Computed values

Task: estimate the PBEsol on HSE06 geometries result for a Si vacancy with added 2 H (charge -2; 3.4 Å into the 4H-SiC from the interface at the Si face (0001) of 4H-SiC; nearest its centre are H at 0.8 Å, H at 0.8 Å and C at 1.9 Å) in a stack of SiO2 on the polar planes of SiC (4H polytype) (remark: atoms' shifts narrowly missed their lab check; one small model of the interface).
Answer: defect-induced initial-state C 1s binding-energy shift averaged over 2 atoms 1.9 Å from the defect center -1.23 eV, defect-induced C 1s core-level binding-energy shift without final-state effects, for an individual atom 2.2 Å from the defect centre -2.23 eV, defect-induced C 1s core-level binding-energy shift without final-state effects, for an individual atom 2.4 Å from the defect centre -2.47 eV, defect-induced initial-state Si 2p binding-energy shift for one atom 2.9 Å from the defect center (lower-valued of 2 site types at that distance) -0.86 eV, mean defect-induced chemical shift of the silicon 2p binding energy (initial state, 3 atoms, higher-valued of 2 environments at 2.9 Å from the defect centre) -0.79 eV and defect-induced C 1s core-level binding-energy shift without final-state effects, for an individual atom 3.0 Å from the defect centre -0.73 eV